Computed values

CrErO6Te (space group P-31c), T = 600 K; r2SCAN+U; lattice contribution to the thermal conductivity 6.0 W/mK; isotopically pure lattice thermal conductivity 6.0 W/mK; κph with boundary scattering for 100 nm grains 4.4 W/mK; phonon thermal diffusivity 1.9 mm²/s; ρc_v 3.14 MJ/(m³ K); heat-capacity-weighted relative anharmonic linewidth (% of phonon frequency) 1.7